DFT results

formula  space group  case  functional  remark  shortest Ni–F bond length, q = -3 [angstrom]  Δr(Ni) from the lattice site, q = -3 [angstrom]
orthorhombic YF$_3$  Pnma, orthorhombic  substitutional nickel on the yttrium site (Ni$_\text{Y}$)  r2SCAN  this charge state isn't settled  1.81  1.63